First-principles data

* InSnBi (R3m): PBEsol with the coupling to phonons Sommerfeld coefficient γ 8.54 mJ/(mol K²)
* Be2Co4GeSi (P4/mmm): r²SCAN energy of formation -0.34 eV per atom
* BiO2 (C2/c): r²SCAN (remark: without LO-TO splitting) top optical phonon 656 cm⁻¹
* MgAl2Te4 (Amm2): r2SCAN+rVV10 shear modulus 16 GPa, Young's modulus 41 GPa
* bismuth scandium oxide (R3c), (01-12) surface plane: r²SCAN surface energy 0.75 J/m²
* CuRb3SiTe4 (P212121): r²SCAN calculated least direct gap 1.62 eV, calculated band gap with spin-orbit coupling 1.47 eV
* Ta7O19B (Pm), temperature: 300: r²SCAN lattice thermal conductivity along c at 300 K by the Boltzmann equation in r2SCAN 1.34 W/(m K)
* ordered CdTe0.5S0.5 (P-4m2), carriers: both: HSE06 with spin-orbit coupling where it matters, at 300 K density-of-states mass of the electrons in HSE06 0.12 mₑ, density-of-states mass of the holes in HSE06 0.68 mₑ